{"formula": "AgBr", "sg": "F-43m", "xc": "r2SCAN+D3(BJ)", "static εr": 6.2, "measured": "AgBr (rock salt, Fm-3m): static permittivity = 12.2"}
{"formula": "ordered Ga0.5Al0.5P", "sg": "Pmn21", "xc": "DFT (PBEsol)", "static εr": 11.6}
{"formula": "TiNiSi", "sg": "F-43m", "xc": "DFT (PBE)", "remark": "doubtful", "static εr": 28.1}
{"formula": "NaInO2", "sg": "R-3m", "xc": "DFT (PBEsol)", "static εr": 10.4}
{"formula": "Ba6N2BiSb", "sg": "P-6m2", "xc": "DFT (PBE)", "remark": "doubtful", "static εr": 43.1}
{"formula": "HfSi2N4", "sg": "I-42d", "xc": "DFT (PBEsol)", "static εr": 22.3}
{"formula": "BiSbO2Br2", "sg": "Imma", "xc": "PBE+D3(BJ)", "static εr": 58.2}
{"formula": "defect chalcopyrite CdGa2Se4", "sg": "I-4", "xc": "DFT (PBE)", "static εr": 11.1, "measured": "static permittivity = 9.7 (in the basal plane)"}